First-principles data

PBEsol ΔSCF on r²SCAN+rVV10 geometries run on unpassivated silicon (100) in the p(2×2) tilted-dimer structure, surface Si atom (bonded to 3 Si, and to Si of the adsorbate; 0.3 Å below the adsorbate-free surface's top heavy atom) beside reacted SiH3Cl (split into SiH3 (on Si) and Cl (on Si)), coverage 0.85 × 10¹⁴ cm⁻² (remark: its lab check passed, but had no case like this; other products may be lower) finished: Si 2p3/2 binding energy (referenced to the vacuum level of the adsorbate-free surface, calibrated to one measured line) = 104.46 eV, E_B(Si 2p3/2) − E_B(substrate Si 2p3/2) = 0.12 eV
PBEsol ΔSCF on r²SCAN+rVV10 geometries run on amorphous SiO2 after drying, with 1.4 free OH/nm² and exposed, strained Si centers, surface Si atom (bonded to 4 O, and to O of the adsorbate; 1.5 Å below the adsorbate-free surface's top heavy atom) beside intact adsorbed acetylacetone (enol), coverage 0.69 × 10¹⁴ cm⁻² (remark: its lab check passed, but had no case like this; one small patch, and a learned potential made the glass; the surface is metastable, as it has a lower form; at best metastable, as a reacted form is lower) finished: Si 2p3/2 binding energy (referenced to the vacuum level of the adsorbate-free surface, calibrated to one measured line) = 109.07 eV, E_B(Si 2p3/2) − E_B(substrate Si 2p3/2) = 0.50 eV
r²SCAN ΔSCF on r²SCAN+rVV10 geometries run on pristine (010) facet of Pnma NiSi (smallest lattice constant b), Si atom (bonded to 2 H and 2 N, and to 2 Ni of the surface) of intact adsorbed SiH2(NMe2)2, coverage 0.89 × 10¹⁴ cm⁻² (remark: its lab check passed, but had no case like this; the thin slab distorts; the surface is metastable, as it has a lower form) finished: Fermi-referenced Si 2p3/2 XPS binding energy calibrated to a single measured peak = 101.13 eV, E_B(Si 2p3/2) − E_B(substrate Si 2p3/2) = 1.57 eV, Si 2p3/2 BE shift from the substrate line (initial-state part only) = 0.81 eV, final-state (screening) contribution to the Si 2p3/2 binding energy shift from the substrate line = 0.76 eV
PBEsol ΔSCF on r²SCAN+rVV10 geometries run on amorphous Si3N4 with 4.3 NH2 and 4.3 NH per nm², surface Si atom (bonded to 3 N, and to F of the adsorbate; 1.3 Å below the adsorbate-free surface's top heavy atom) beside reacted MoF6 (split into F5Mo (on N) and F (on Si)), coverage 0.86 per nm² (remark: its lab check passed, but had no case like this; one small patch, and a learned potential made the glass; the surface is metastable, as it has a lower form; other products may be lower) finished: Si 2p3/2 binding energy (referenced to the vacuum level of the adsorbate-free surface, calibrated to one measured line) = 106.01 eV, E_B(Si 2p3/2) − E_B(substrate Si 2p3/2) = 0.90 eV
RPBE ΔSCF on r²SCAN+rVV10 geometries run on (2×2)-O/Ru(0001) (0.25 ML, hcp hollow), Si atom (bonded to 3 H and N; Si-N 1.74 Å; one of 2 alike) of intact adsorbed trisilylamine, coverage 0.99 × 10¹⁴ cm⁻² (remark: its lab check passed, but had no case like this; at best metastable, as a reacted form is lower) finished: Fermi-referenced Si 2p3/2 XPS binding energy calibrated to a single measured peak = 101.08 eV
RPBE ΔSCF on r²SCAN+rVV10 geometries run on clean Si-Co-Si trilayer-terminated CoSi2(111), surface Si atom (bonded to 3 Co and 2 Si, and to Cl of the adsorbate; level with the adsorbate-free surface's top heavy atom) beside reacted SOCl2 (split into OS (on Co and Si) and 2 × Cl (on Co and Si)), coverage 0.91 × 10¹⁴ cm⁻² (remark: its lab check passed, but had no case like this; other products may be lower) finished: Fermi-referenced Si 2p3/2 XPS binding energy calibrated to a single measured peak = 99.52 eV, E_B(Si 2p3/2) − E_B(substrate Si 2p3/2) = 0.03 eV
RPBE ΔSCF on r²SCAN+rVV10 geometries run on bare (001) surface of C54-TiSi2, surface Si atom (bonded to H, 2 Si and 4 Ti; level with the adsorbate-free surface's top heavy atom) beside reacted GeH4 (split into GeH3 (on Si and Ti) and H (on Si and Ti)), coverage 0.64 × 10¹⁴ cm⁻² (remark: its lab check passed, but had no case like this; the thin slab distorts; the surface is metastable, as it has a lower form; other products may be lower) finished: Fermi-referenced Si 2p3/2 XPS binding energy calibrated to a single measured peak = 99.55 eV, E_B(Si 2p3/2) − E_B(substrate Si 2p3/2) = 0.47 eV
r²SCAN ΔSCF on r²SCAN+rVV10 geometries run on clean (0001)-oriented α-Al2O3 surface, Si atom (in C4H12NSi; bonded to 2 C and N, and to O of the surface) of reacted SiMe2(NMe2)2 (split into C4H12NSi (on Al and O) and C2H6N (on Al)), coverage 0.73 × 10¹⁴ cm⁻² (remark: its lab check passed, but had no case like this; other products may be lower) finished: Si 2p3/2 binding energy (referenced to the vacuum level of the adsorbate-free surface, calibrated to one measured line) = 106.68 eV
HSE06 ΔSCF on r²SCAN+rVV10 geometries run on hydroxylated (-111) surface of monoclinic HfO2 with 2.3 terminal and 2.3 bridging OH groups per nm², Si atom (in ClSi; bonded to Cl, and to 2 O of the surface) of reacted SiCl2 (split into ClSi (on Hf and O) and Cl (on Hf)), coverage 0.76 × 10¹⁴ cm⁻² (remark: its lab check passed, but had no case like this; other products may be lower) finished: Si 2p3/2 binding energy (referenced to the vacuum level of the adsorbate-free surface, calibrated to one measured line) = 106.79 eV